Task: estimate the DFT-PBE result for MoN2W (space group P-3m1) ((0001) biaxial strain, ε = +1%).
Answer: strain perpendicular to the (0001) plane -0.633 %